Calculated properties

Task: estimate the r2SCAN+rVV10 with HSE06 band edges result for a Rh dopant on a Mg site in MgSe2Zn [P-4m2] (an ordered alloy, in the growth that favours it most, with chemical potentials relative to the elements of -0.05 eV for Rh and -2.11 eV for Mg) (remark: the defect may not keep this charge in a larger cell; an unsure finite-size correction; not checked against measurements).
Answer: formation energy (charge +3, Fermi level at VBM) 0.93 eV

Q: What does r2SCAN with HSE06 band edges give for a Mn dopant on a Si site in silicon carbodiimide nitride [Aea2] (with chemical potentials relative to the elements of -1.38 eV for Mn and -2.98 eV for Si) (remark: the host itself is unstable; the chemical potentials are unsure; not checked against measurements)?
A: The formation energy (charge +1, Fermi level at VBM) is 0.86 eV, the formation energy (charge 0, Fermi level at VBM) is 2.05 eV, the formation energy (charge -1, Fermi level at VBM) is 4.27 eV, the formation energy (charge -2, Fermi level at VBM) is 7.66 eV and the defect formation energy E^f for a mid-gap Fermi level is 1.39 eV.

Q: What does r2SCAN with HSE06 band edges give for a Ce dopant on a B site in Al7BN8 [Cm] (an ordered alloy, in the growth that favours it most, with chemical potentials relative to the elements of -1.63 eV for Ce and -0.94 eV for B) (remark: not converged with the cell's size; the host itself is unstable; the chemical potentials are unsure; not checked against measurements)?
A: The formation energy (charge -2, Fermi level at VBM) is 9.72 eV.

Q: What does HSE give for interstitial Ag in FeSi-type ruthenium monosilicide [P2_13] (with the pure elements as reservoirs) (remark: an unsure finite-size correction; a lower state may be missing; the guest may have taken a host atom's site; not checked against measurements)?
A: The formation energy (charge +1, Fermi level at VBM) is 6.85 eV.